When an ordered monolayer of the alkyne C10H18 (R-C≡CH → RCC* + ½ H2, R = octyl) on pristine Rh(111) (5.36 molecules per nm², 1 per cell) is calculated with rev-vdW-DF2, the number of gauche bonds in the tails is 0 per cell, the mean number of bonds to the surface is 5 per molecule and the mean bond length from the molecule's C to the surface's Rh is 2.06 Å.

When an ordered monolayer of the alkyne C12H5F17 (R-C≡CH → RCC* + ½ H2, R = 1H,1H,2H,2H-perfluorodecyl) on pristine Ni(111) (2.4 molecules per nm², 1 per cell) is calculated with rev-vdW-DF2, the number of gauche bonds in the tails is 0 per cell, the mean number of bonds to the surface is 6 per molecule and the mean bond length from the molecule's C to the surface's Ni is 1.98 Å.